Computed values

3C-carborundum (space group F-43m), O at the C position adjacent to a Si vacancy (O_C–V_Si), 3C polytype, charge +1, spin 3/2, about C3v symmetry, nucleus: C with 4 Si at 1.88 to 1.89 Å, 2.91 Å from the atom with the most spin, mean of 3 alike by DFT-HSE06 (remark: a state with opposed spins is lower; not HSE06's ground state) -> isotropic HFCC for ¹³C 6.01 MHz, ¹³C anisotropic hyperfine parameter b (A∥ = a + 2b) 1.64 MHz, Voronoi atomic spin population ρ 0.043 electrons, s-projected spin magnetization within the atom's PAW sphere 0.003 electrons, p-projected spin magnetization within the atom's PAW sphere 0.024 electrons